Simulation summary

According to PBEsol, LiNbO3 (space group R3c) (LiNbO3-type structure, in hydrostatic tension) has a hydrostatic tensile stress (at 0.8% mean linear strain) of 2.52 GPa, a hydrostatic tensile stress (at 2% mean linear strain) of 5.58 GPa and a hydrostatic tensile stress (at 4% mean linear strain) of 8.36 GPa.
At the r2SCAN level, cubic Ir (space group Fm-3m, no. 225) (under hydrostatic tension) shows a hydrostatic tensile stress (at 0.8% mean linear strain) of 8.51 GPa, a hydrostatic tensile stress (at 2% mean linear strain) of 19.3 GPa, a hydrostatic tensile stress (at 4% mean linear strain) of 32.9 GPa and a hydrostatic tensile stress (at 6% mean linear strain) of 42.1 GPa.
At the r2SCAN level, cubic NiAl (space group Pm-3m, no. 221) (under hydrostatic tension) shows a hydrostatic tensile stress (at 0.8% mean linear strain) of 4.03 GPa, a hydrostatic tensile stress (at 2% mean linear strain) of 9.25 GPa, a hydrostatic tensile stress (at 4% mean linear strain) of 16.1 GPa, a hydrostatic tensile stress (at 6% mean linear strain) of 21.2 GPa and a hydrostatic tensile stress (at 8% mean linear strain) of 24.8 GPa.
At the r2SCAN level, cubic Mo (space group Im-3m, no. 229) (under hydrostatic tension) shows a hydrostatic tensile stress (at 0.8% mean linear strain) of 6.17 GPa, a hydrostatic tensile stress (at 2% mean linear strain) of 14.2 GPa and a hydrostatic tensile stress (at 4% mean linear strain) of 24.9 GPa.
At the r2SCAN level, cubic CoSi2 (space group Fm-3m, no. 225) (fluorite structure, under hydrostatic tensile loading) shows a hydrostatic tensile stress (at 0.8% mean linear strain) of 4.48 GPa, a hydrostatic tensile stress (at 2% mean linear strain) of 10.3 GPa, a hydrostatic tensile stress (at 4% mean linear strain) of 17.8 GPa, a hydrostatic tensile stress (at 6% mean linear strain) of 22.9 GPa, a hydrostatic tensile stress (at 8% mean linear strain) of 25.8 GPa and a hydrostatic tensile stress (at 10% mean linear strain) of 27.6 GPa.
According to PBEsol, monoclinic Ga2O3 (space group C2/m, no. 12) (β-gallia-type structure, axes b < c < a, β = 104°, in hydrostatic tension) has a hydrostatic tensile stress (at 0.8% mean linear strain) of 3.82 GPa, a hydrostatic tensile stress (at 2% mean linear strain) of 8.90 GPa and a hydrostatic tensile stress (at 3% mean linear strain) of 12.4 GPa.